Computed values

PET-MAD, harmonic, on a structure that the potential relaxed and DFT didn't predicts that Sc4Mg3Ag3 in P4mm has a lowest optical phonon at Γ (negative if imaginary) by a learned potential of 33 cm⁻¹, a highest phonon at Γ without the LO shift by a learned potential of 264 cm⁻¹, a lowest phonon among the waves that double the cell (negative if imaginary) by a learned potential of 26 cm⁻¹, a most imaginary phonon (negative, or 0 if there is none) by a learned potential of 0 cm⁻¹, a top of the phonon spectrum by a learned potential of 265 cm⁻¹ and a mean phonon frequency by a learned potential of 149 cm⁻¹.
r²SCAN+rVV10 gives GaTiAsO$_6$ in P321 a volume of 10 Å³ per atom.
DFT-r2SCAN gives AlTa$_3$N$_6$ (aluminum tantalum nitride) in Pna2$_1$ a net moment of 0.0 μB per atom.
DFT-HSE06 predicts that Ruddlesden-Popper Sr2ZrO4 in I4/mmm has a calculated least direct gap of 4.95 eV.
r²SCAN+U predicts that CuAl2O4 in I41/amd has a density of 4.61 g/cm³ and an energy above competing phases of 42 meV/atom. Experiment gives CuAl2O4 (spinel, Fd-3m) a density of 4.625 g/cm³ (X-ray density).
r²SCAN+U gives La$_2$TbTiO$_6$ (lanthanum terbium titanium oxide) in Ibca (remark: 4f moments left out; the magnetic order is undecided) a largest atomic moment of 0.70 μB, a magnetisation of 0.00 T and a lead of parallel spins over the best other order of 0.0 meV per magnetic atom.
r²SCAN+U+rVV10 predicts that Bi$_2$FePdO$_6$ (bismuth iron palladium oxide) in P-1 has a volume of 12 Å³ per atom.
r²SCAN+U gives LTT La$_2$NiO$_4$ a shear modulus of 55 GPa and a Young's modulus of 145 GPa.
DFT-r2SCAN gives a (331)-oriented Cd$_2$Nb$_2$O$_6$F surface in Fd-3m a surface energy of 0.7 J/m².
r²SCAN+rVV10 predicts that K$_2$CdO(O$_2$) in Cc has a density of 3.77 g/cm³, an energy above competing phases of 106 meV/atom and a cohesive energy of 3.10 eV/atom.
DFT-r2SCAN predicts that V4Pd21 in I4/m has a volume of 15 Å³ per atom.
DFT-r2SCAN gives YPdGe in Pnma a bulk modulus of 113 GPa.